Simulation summary

At the MACE-MPA-0 (machine-learned potential) level, Al₂LaYO₆ (space group R-3) (2 + 2 superlattice) shows a shear modulus (Hill average) of 114.8 GPa, a Young's modulus (Hill average) of 286.3 GPa, a Poisson's ratio (Hill average) of 0.247, a longitudinal speed of sound in a polycrystal of 7.666 km/s, a transverse speed of sound in a polycrystal of 4.445 km/s and an elastic Debye temperature of 664.5 K.